Computed values

At the transition-state theory on optB88-vdW//r2SCAN+rVV10 level, tricarbonyl(1,3-cyclohexadiene)ruthenium adsorbed on a full inhibitor layer of (dimethylamino)trimethylsilane (bound by SiMe3(NMe2) + H* → SiC3H9* + C2H7N; 0.7 per nm²) on methylated amorphous SiO2 with 2.8 Si-CH3/nm² and 1.4 OH/nm² (model of SiOCH) (1.45 nm² cell) (remark: not checked against measurements; one patch of a glass that a learned potential made; the slab may have a lower form; with estimated vibrations) shows an Arrhenius Ea for molecular desorption at 250 °C of 0.72 eV, a common logarithm of k_des in s⁻¹ for the molecularly adsorbed species leaving intact at 150 °C of 9.4, a common logarithm of k_des in s⁻¹ for the molecularly adsorbed species leaving intact at 250 °C of 11.1 and a common logarithm of k_des in s⁻¹ for the molecularly adsorbed species leaving intact at 350 °C of 12.2. According to transition-state theory on optB88-vdW//r2SCAN+rVV10, triethylaluminium adsorbed on a full inhibitor layer of (dimethylamino)trimethylsilane (bound by SiMe3(NMe2) → SiC5H14N* + ½ H2; 1.9 per nm²) on clean Ru(0001) surface (1.57 nm² cell) (remark: not checked against measurements; the inhibitors move aside, over an unknown barrier; with estimated vibrations) has an Arrhenius Ea for molecular desorption at 250 °C of 1.03 eV, a common logarithm of k_des in s⁻¹ for the molecularly adsorbed species leaving intact at 150 °C of 7.5, a common logarithm of k_des in s⁻¹ for the molecularly adsorbed species leaving intact at 250 °C of 9.9 and a common logarithm of k_des in s⁻¹ for the molecularly adsorbed species leaving intact at 350 °C of 11.5. At the transition-state theory on HSE06-D3(BJ)//r2SCAN+rVV10 level, HfCl4 adsorbed on a full inhibitor layer of acetic acid (bound by AcOH + NH2* → C2H3O2* + NH3; 4.3 per nm²), less one molecule per cell, on amorphous Si3N4 with 4.3 NH2 and 4.3 NH per nm² (1.16 nm² cell) (remark: not checked against measurements; one patch of a glass that a learned potential made; the slab has a lower form; with estimated vibrations) shows an Arrhenius Ea for molecular desorption at 250 °C of 2.19 eV, a common logarithm of k_des in s⁻¹ for the molecularly adsorbed species leaving intact at 150 °C of -9.1, a common logarithm of k_des in s⁻¹ for the molecularly adsorbed species leaving intact at 250 °C of -4.1 and a common logarithm of k_des in s⁻¹ for the molecularly adsorbed species leaving intact at 350 °C of -0.7. According to transition-state theory on optB88-vdW//r2SCAN+rVV10, isopropanol adsorbed on clean W(110) surface (1.13 nm² cell) (remark: not checked against measurements) has an Arrhenius Ea for molecular desorption at 250 °C of 0.99 eV, a common logarithm of k_des in s⁻¹ for the molecularly adsorbed species leaving intact at 150 °C of 4.5, a common logarithm of k_des in s⁻¹ for the molecularly adsorbed species leaving intact at 250 °C of 6.8, a common logarithm of k_des in s⁻¹ for the molecularly adsorbed species leaving intact at 350 °C of 8.3 and a common logarithm of k_des in s⁻¹ for the molecularly adsorbed species leaving intact at 450 °C of 9.4. At the transition-state theory on ωB97M-V//r2SCAN+rVV10 level, tetrakis(tert-butoxo)hafnium adsorbed on a full inhibitor layer of aniline (bound by aniline + OH* → C6H6N* + H2O; 4.2 per nm²), less one molecule per cell, on a-HfO2 with an OH site density of 6.7 sites/nm² (1.19 nm² cell) (remark: not checked against measurements; crowded by its periodic images; one patch of a glass that a learned potential made; with estimated vibrations) shows an Arrhenius Ea for molecular desorption at 250 °C of 1.29 eV, a common logarithm of k_des in s⁻¹ for the molecularly adsorbed species leaving intact at 150 °C of 5.4, a common logarithm of k_des in s⁻¹ for the molecularly adsorbed species leaving intact at 250 °C of 8.4 and a common logarithm of k_des in s⁻¹ for the molecularly adsorbed species leaving intact at 350 °C of 10.4. According to transition-state theory on ωB97M-V//r2SCAN+rVV10, H2 adsorbed on a full inhibitor layer of methanethiol (bound by MeSH + OH* → CH3S* + H2O; 4.5 per nm²) on a-Al2O3 with an OH site density of 7.2 sites/nm² (1.11 nm² cell) (remark: r2SCAN+rVV10 missed its lab check on layers' densities and losses; one patch of a glass that a learned potential made; the slab has a lower form) has an Arrhenius Ea for molecular desorption at 250 °C of 0.02 eV, a common logarithm of k_des in s⁻¹ for the molecularly adsorbed species leaving intact at 150 °C of 12.6, a common logarithm of k_des in s⁻¹ for the molecularly adsorbed species leaving intact at 250 °C of 12.6, a common logarithm of k_des in s⁻¹ for the molecularly adsorbed species leaving intact at 350 °C of 12.7 and a common logarithm of k_des in s⁻¹ for the molecularly adsorbed species leaving intact at 450 °C of 12.7. According to transition-state theory on rev-vdW-DF2//r2SCAN+rVV10, HfCl4 adsorbed on a full inhibitor layer of 1-octanethiol (bound by OctSH → C8H17S* + ½ H2; 6.1 per nm²), less one molecule per cell, on clean Cu(111) surface (1.48 nm² cell) (remark: not checked against measurements; with estimated vibrations) has an Arrhenius Ea for molecular desorption at 250 °C of 0.39 eV, a common logarithm of k_des in s⁻¹ for the molecularly adsorbed species leaving intact at 150 °C of 11.8 and a common logarithm of k_des in s⁻¹ for the molecularly adsorbed species leaving intact at 250 °C of 12.7. According to transition-state theory on optB88-vdW//r2SCAN+rVV10, RuO4 adsorbed on clean Mo(110) surface (1.12 nm² cell) (remark: not checked against measurements) has an Arrhenius Ea for molecular desorption at 250 °C of 8.12 eV, a common logarithm of k_des in s⁻¹ for the molecularly adsorbed species leaving intact at 150 °C of -79.2, a common logarithm of k_des in s⁻¹ for the molecularly adsorbed species leaving intact at 250 °C of -60.7, a common logarithm of k_des in s⁻¹ for the molecularly adsorbed species leaving intact at 350 °C of -48.2 and a common logarithm of k_des in s⁻¹ for the molecularly adsorbed species leaving intact at 450 °C of -39.1. At the transition-state theory on rev-vdW-DF2//r2SCAN+rVV10 level, MoOF4 adsorbed on a full inhibitor layer of acetic acid (bound by AcOH → C2H3O2* + ½ H2; 5.6 per nm²) on clean (100) surface of TiN (1.78 nm² cell) (remark: not checked against measurements; each molecule is taken to wait as the bound ion; its electronic state is in doubt; the adsorbed precursor is ionized, so this holds only at about one per cell; with estimated vibrations) shows an Arrhenius Ea for molecular desorption at 400 °C of 0.93 eV, a common logarithm of k_des in s⁻¹ for the molecularly adsorbed species leaving intact at 250 °C of 6.9, a common logarithm of k_des in s⁻¹ for the molecularly adsorbed species leaving intact at 400 °C of 9.0 and a common logarithm of k_des in s⁻¹ for the molecularly adsorbed species leaving intact at 550 °C of 10.2.